r2SCAN meta-GGA run on HfZrNbN₃ (hafnium zirconium niobium nitride) (P3m1, #156), biaxially strained by +2.4% in the (101̄0) plane finished: electronic density of states near the Fermi level (within about 0.4 eV) = 0.387 states/eV per atom
DFT-LDA run on Br₄GeSn (P4/nmm, #129) finished: CBM effective mass = 0.32 m₀
DFT (PBE) run on intermetallic MnFePt₆ (P4/mmm, #123), biaxially strained by -0.8% in the (100) plane finished: electronic density of states near the Fermi level (within about 0.2 eV) = 0.803 states/eV per atom, spin polarization near the Fermi level = 2.13 %, maximum site-projected spin moment = 3.780 μ_B
DFT-LDA run on graphite (C) (P6₃/mmc, #194), under biaxial strain of -2.4% in the (0001) plane, other dimensions fixed finished: lowest optical-branch frequency at the BZ center (negative for an imaginary mode) = 45.63 1/cm
PBEsol+D3 run on AgNO₂ (Imm2, #44) finished: calculated lowest direct band-gap energy E_dir = 1.272 eV
PET-MAD-S 1.6 (machine-learned potential) run on bcc V finished: G_VRH = 24.80 GPa, Hill-averaged Young's modulus = 69.67 GPa, C11 = 181.2 GPa, C12 = 91.89 GPa, C44 = 16.37 GPa, polycrystalline Poisson's ratio ν (Hill average) = 0.405 [observed: shear modulus 46.4 GPa, Young's modulus 134 GPa, C11 228.7 GPa (cubic, single crystal, 300 K), C12 119 GPa (cubic, single crystal, 293 K), C44 43 GPa (bcc), Poisson's ratio 0.36 (bcc)]
DFT-LDA run on S₃Se₄TeZr₄ (Cm, #8) finished: electronic density of states near the Fermi level (within about 0.4 eV) = 0.410 states/eV per atom
PET-OMat-S (machine-learned potential) run on ClCs₂HfP (P6̄m2, #187) finished: E_f = -0.80 eV per atom
B3LYP run on WMoS4 (P-6m2), +5.4% shear strain between [1-100] and [0001] finished: calculated lowest direct band-gap energy E_dir = 2.551 eV [observed: unstrained Mo0.5W0.5S2 (alloy, P63/mmc): smallest direct gap 1.86 eV (300 K, A exciton transition energy, exciton binding not added)]
HSE06@PBE run on Mg₂ZnO₃ (magnesium zinc oxide) (P3̄m1, #164) finished: calculated energy gap = 5.27 eV
DFT (PBEsol) run on VMoSi₄ (vanadium molybdenum silicide) (C2/m, #12) finished: mean atomic volume = 12.9 A^3/atom
DFT (PBE) run on VO (vanadium oxide) (R3̄m, #166) (remark: doubtful) finished: hole effective mass (harmonic mean over directions) = 3.511 m₀